First-principles data

Compound; System; Method; Remark; Result
gaseous Mg(NH2)(NHtBu)⁻; doublet, anion of: amido(tert-butylamido)magnesium; ωB97X-D3(BJ); -; "shortest Mg-N distance (center to ligand) 1.957 Å; longest Mg-N distance (center to ligand) 1.967 Å; N-Mg-N angle 127 degrees"
SiH2I adsorbate on the Si termination of Mo3Si(110) with an existing PF3 adlayer (3.7 PF3 nm⁻²); 1.35 nm² surface supercell; r²SCAN+rVV10//rev-vdW-DF2; the same calculation in rev-vdW-DF2 missed its lab check on clean surfaces; formation energy (against SiH4(g), HI(g) and H2(g)) -1.78 eV